When an O atom (bonded to 2 In and 1 Zn at 1.89 to 2.23 Å) in low-density amorphous InGaZnO4 (4.75 g/cm³) (defect-free, melt-quenched sample 6) is calculated with r²SCAN with semicore states (remark: such values missed their lab check; a learned potential made the glass), the quadrupole coupling C_Q of ¹⁷O is 5.15 MHz.